compound	space group	theory	result
WZrO$_4$	Pc	PBEsol	average distance between Zr and its 7 nearest neighbours 2.149 Å; average distance between W and its 7 nearest neighbours 2.068 Å
Sc$_3$ZrHf$_4$Si$_4$Ge$_4$	Cm	PBEsol	average distance between Zr and its 7 nearest neighbours 2.789 Å; average distance between Sc and its 7 nearest neighbours 2.786 Å
ZrTiO4	Pc	PBEsol	average distance between Zr and its 7 nearest neighbours 2.140 Å
ScZr$_3$Hf$_4$Si$_4$Ge$_4$	Cm	PBEsol	average distance between Zr and its 7 nearest neighbours 2.786 Å; average distance between Sc and its 7 nearest neighbours 2.780 Å